Simulation summary

formula	space group	system	functional	remark	result
orthorhombic TaPd<sub>2</sub>	Immm	Na at the Ta position, 1 in every 9 substituted	optB88-vdW	-	DOS near E<sub>F</sub> (about ±0.4 eV) 0.586 states/eV per atom
monoclinic NiV<sub>2</sub>Se<sub>6</sub>	C2/m	-	DFT (LDA)	-	DOS near E<sub>F</sub> (about ±0.4 eV) 0.367 states/eV per atom
hexagonal Sr<sub>2</sub>NiZn<sub>2</sub>P<sub>3</sub>	P6<sub>3</sub>/mmc	-	DFT-r2SCAN	-	DOS near E<sub>F</sub> (about ±0.4 eV) 0.313 states/eV per atom; largest on-site spin moment 0.244 Bohr magnetons
rhombohedral Pd<sub>3</sub>NiSb<sub>8</sub>	R-3	-	r2SCAN+SOC	-	DOS near E<sub>F</sub> (about ±0.4 eV) 0.329 states/eV per atom
orthorhombic La<sub>5</sub>Ir<sub>2</sub>Sn	Fmmm	-	DFT-HSE06	-	DOS near E<sub>F</sub> (about ±0.4 eV) 0.785 states/eV per atom
hexagonal Pt<sub>3</sub>Pd<sub>3</sub>Zn	P6<sub>3</sub>/m	-	OFR2	-	DOS near E<sub>F</sub> (about ±0.4 eV) 1.275 states/eV per atom
Sc4P3Se	Pm-3m	-	HSEsol	-	DOS near E<sub>F</sub> (about ±0.4 eV) 0.172 states/eV per atom; Voigt–Reuss–Hill shear modulus 75.53 GPa; Young's modulus (Voigt–Reuss–Hill average) 183.9 GPa; elastic constant C<sub>11</sub> 247.6 GPa; elastic constant C<sub>12</sub> 38.95 GPa; elastic constant C<sub>44</sub> 60.71 GPa
orthorhombic Sr<sub>2</sub>AuGe<sub>3</sub>	Fmmm	Zn at the Au position, 1 in every 4 substituted	r2SCAN+SOC	-	DOS near E<sub>F</sub> (about ±0.4 eV) 0.241 states/eV per atom
cubic La<sub>6</sub>In<sub>2</sub>CO	Fm-3m	P at the C position, 1 in every 4 substituted	DFT-HSE06	-	DOS near E<sub>F</sub> (about ±0.4 eV) 0.400 states/eV per atom
rhombohedral La<sub>3</sub>Rh<sub>2</sub>	R-3	neutral La monovacancy (14-fold site), 30-atom simulation cell	DFT-PBEsol	-	DOS near E<sub>F</sub> (about ±0.4 eV) 0.729 states/eV per atom
Sr2VNbO6	C2/m	Ba substituting for Sr, 1 in 6	DFT-r2SCAN	-	DOS near E<sub>F</sub> (about ±0.4 eV) 0.195 states/eV per atom; DOS spin polarization near E<sub>F</sub> 95.82 %; total spin moment m<sub>s</sub> of the cell 6 Bohr magnetons; largest on-site spin moment 1.504 Bohr magnetons
monoclinic RhPt<sub>8</sub>Al<sub>2</sub>	C2/m	-	HLE17	-	DOS near E<sub>F</sub> (about ±0.4 eV) 0.782 states/eV per atom
trigonal Ta<sub>3</sub>Nb<sub>5</sub>C<sub>6</sub>Si<sub>2</sub>	P3m1	W at the Ta position (site 3 of 3), 11.1% W doping	WC	doubtful	DOS near E<sub>F</sub> (about ±0.4 eV) 0.400 states/eV per atom
cubic V<sub>3</sub>Cr<sub>5</sub>	Im-3m	Co at the Cr position (next to 8 Cr), 1 in every 20 substituted	DFT-HSE06	-	DOS near E<sub>F</sub> (about ±0.4 eV) 0.499 states/eV per atom
rhombohedral Co<sub>2</sub>AgAl<sub>2</sub>	R3m	-	WC	-	DOS near E<sub>F</sub> (about ±0.4 eV) 0.892 states/eV per atom; DOS spin polarization near E<sub>F</sub> -43.00 %; largest on-site spin moment 1.229 Bohr magnetons
tetragonal YPt<sub>2</sub>Zn	P4/mmm	-	DFT-HSE06	-	DOS near E<sub>F</sub> (about ±0.4 eV) 0.191 states/eV per atom